First-principles data

At the r2SCAN meta-GGA level, Al7P3As2Sb2 (space group R3m) (-3% biaxial strain in the (0001) plane) shows a volume of 22.5 Å³/atom.